Calculated properties

Formula & Symmetry & System & Functional & Remark & Result \\
\hline
Co$_{2}$Sc$_{5}$Te & Fmmm & neutral Sc$_\text{Co}$, 32-atom cell, μ$_{i}$ = μ$_{i}$(pure element) & r2SCAN meta-GGA & - & defect formation enthalpy ΔH$_{f}$ 1.9 eV \\
(010)-oriented Nb$_{2}$Ta surface & Cmmm & thickness t = 6.9 Å & r²SCAN+SOC & - & theoretical VBM–CBM gap 0.0 eV \\
HfScTe$_{4}$ & P2/m & Zr$_\text{Hf}$, 1-in-4 replacement & r²SCAN+SOC & doubtful: it includes the strain energy of another functional's geometry & substitution energy E$_{sub}$ -0.2 eV \\
AlAg$_{2}$Ba & - & (11$\bar{2}$0) surface slab, thickness t ≈ 11 Å (ordered-cell indices), Li substitution at the outermost Ag sites & r2SCAN meta-GGA & - & work function φ 3.0 eV \\